According to r2SCAN+rVV10, an unsupported (112) nanosheet comprising 8 cationic layers of t-HfO2 (P42/nmc) (planes indexed using lattice constants 3.6, 3.6, 5.2 Å, after adsorption of 1 NH3 on each face of the 36 Å² cell) (remark: not checked against measurements; it may have no barrier to the lower form; sensitive to the arrangement of H; only metastable) has a magnitude of the difference between its faces' vacuum levels of 0.08 eV.
According to r2SCAN on r2SCAN+rVV10 geometries, an isolated slab with 5 metal-atom layers built from bulk non-polar Pbcn Hf0.5Zr0.5O2 in the (111) orientation (indexed using lattice parameters 4.9, 5.7 and 5.2 Å, alternating planes of hafnium and zirconium, uptake of 1 HF per 48 Å² cell on each face) (remark: not checked against measurements; it may have no barrier to the lower form; sensitive to the arrangement of H; only metastable) has a magnitude of the difference between its faces' vacuum levels of 0.10 eV.